First-principles data

At the DFT-HSE06 level, Rb2TiTe3O12 [R-3m] shows a calculated band gap of 3.41 eV.